[r²SCAN+rVV10] atomic F adsorbed on amorphous HfO2 with 6.7 OH per nm², coverage 0.84 per nm² (remark: one small patch, and a learned potential made the glass): net Bader charge on the adsorbate = -0.76 e, vacuum level shift on adsorption = 0.62 eV, magnitude of the adsorbate's Hirshfeld spin moment = 0.00 μB